Computed values

Within r2SCAN+rVV10, orthorhombic ZnSiN2 in Pna21 is found to have a bulk modulus B of 218 GPa.
Within a learned potential (on structures that it relaxed and DFT didn't), Fe2B2O5 in P-1 (ion: Li, by: interstitial, directions: 1) is found to have a ML-potential diffusion barrier for interstitial lithium along the most favourable path of 0.34 eV.
ordered In0.0625Al1.9375SiTe in P2 was studied in HSEsol, where its theoretical Eg equals 1.49 eV.
Within r²SCAN, ReCd11As24 in C222 is found to have a total magnetic moment per atom of 0.00 μ_B/atom.
Within r2SCAN+rVV10, ordered ThMg1.5Cd0.5 in P6_3/mmc is found to have an E_f of -0.06 eV per atom.
Within r²SCAN, a (01-15)-oriented Nd2Ga2Se surface in R-3m is found to have a r2SCAN-calculated energy of nondissociative adsorption of H2 of -0.17 eV.
wurtzite InSb was studied in RPBE (remark: +1.37 eV on another face), where its RPBE Ead(OH) equals 0.87 eV.
AgV2O6 in P-1 was studied in HSE, where its V/N equals 14.0 Å³/atom.
Within r²SCAN, NaTaO2 in P6_3/mmc is found to have a V/N of 10.8 Å³/atom.
Within r2SCAN+rVV10, BaPt2O6 in P-31m is found to have a density ρ of 7.61 g/cc, a ΔE vs. competing phases of 69 meV/atom, an E_coh of 4.68 eV per atom and a N(EF) of 0.08 per eV per atom.
Sr8CaCu7F32 in Immm was studied in r2SCAN+U (remark: the magnetic order is undecided), where its total magnetic moment per atom equals 0.02 μ_B/atom.
Within r²SCAN, o-MAX TiMo2AlC2 is found to have a modulus of rigidity (G) of 139 GPa and an E of 349 GPa.
Within HSE, ZnSe2 in P-42_1m is found to have a theoretical minimum direct energy gap of 2.74 eV, a theoretical SOC-corrected band gap of 2.26 eV, a density ρ of 4.31 g/cc and a ΔE vs. competing phases of 88 meV/atom.
IrAl15Bi8As8 in C2 was studied in r2SCAN+rVV10, where its total magnetic moment per atom equals 0.00 μ_B/atom.
The (110) surface of La3AlO6 in Cmc21 was studied in band alignment in G0W0 (on r2SCAN's bands), where its IP (G0W0) equals 6.12 eV and its depth of the G0W0 conduction band minimum below the vacuum level at the most stable surface equals -0.75 eV.
Within r2SCAN+rVV10, HfCuSiAs in P4/nmm is found to have an E_f of -0.61 eV per atom.
YMoN2 in Pnma was studied in r²SCAN, where its elongation of the Wulff polyhedron equals 1.07, its equilibrium morphology flatness equals 1.03, its Wulff area ratio A_{hkl}/A_total for the dominant form equals 24 %, its area-weighted mean surface energy from the Wulff construction equals 1.872 J m-2, its 5 nm particle formation energy equals -1.135 eV per atom and its Wulff shape sphericity Ψ equals 0.95.
Ba2CdCl6 in P21/c was studied in r2SCAN+rVV10, where its total magnetic moment per atom equals 0.00 μ_B/atom.
La5Tl2Bi2 in Cmce was studied in r²SCAN, where its density ρ equals 8.08 g/cc, its ΔE vs. competing phases equals -5 meV/atom, its E_coh equals 4.02 eV per atom and its N(EF) equals 0.65 per eV per atom.
Within HSE, wolframite-type InTaO4 is found to have a theoretical minimum direct energy gap of 5.55 eV.
spinel CdFe2O4 in Fd-3m was studied in HSE, where its V/N equals 11.8 Å³/atom.
Sr2Ag2Al in Fdd2 was studied in r²SCAN, where its density ρ equals 5.06 g/cc, its ΔE vs. competing phases equals 10 meV/atom, its E_coh equals 2.87 eV per atom and its N(EF) equals 0.77 per eV per atom.
Ba4Ga6O13 in Iba2 was studied in HSEsol, where its total magnetic moment per atom equals 0.00 μ_B/atom.
Th3MgBi5 in P63/mcm was studied in r2SCAN+rVV10, where its modulus of rigidity (G) equals 25 GPa and its E equals 67 GPa.
Ge-I was studied in DFT-LDA, where its modulus of rigidity (G) equals 51 GPa and its E equals 124 GPa. Measurements on it find a shear modulus of 56.6 GPa (diamond, isotropic polycrystal average) and a Young's modulus of 131.1 GPa (298 K).
YCuGe in P63/mmc was studied in r²SCAN, where its formation energy E_f of the most favorable swap defect between two different elements equals 1.37 eV.
Fe2Co3Al in Cmmm was studied in r²SCAN, where its spin polarization of the current (negative for minority spin) equals 100 %, its lowest plasma frequency ωp along any direction equals 5.33 eV, its free-carrier plasma frequency along the direction where it is highest equals 5.78 eV, its ρλ product equals 14.8 10⁻¹⁶ Ω m², its best-axis ρλ product equals 13.7 10⁻¹⁶ Ω m² and its ρλ figure of merit along the least favorable axis equals 16.5 10⁻¹⁶ Ω m².
Li9V5Si2O16 in P-1 was studied in r2SCAN+U, where its bulk modulus B equals 129 GPa.
Rb3Na(O2)4 in I-42m was studied in HSE, where its theoretical Eg equals 2.53 eV.
Within r2SCAN+rVV10, CdC5N4H5Cl3 in P2_1/c is found to have an E_f of -0.36 eV per atom.
a (011)-oriented CoNi3Si4 surface in P2_1/m (spin-paired calculation) was studied in RPBE, where its γ_surf equals 1.64 J m-2.
Ag2ZnSnS4 in I-42m was studied in HSE06 with spin-orbit coupling where it matters, averaged at 300 K, over all directions, where its avg. mh* at the HSE06 level equals 0.85 m₀.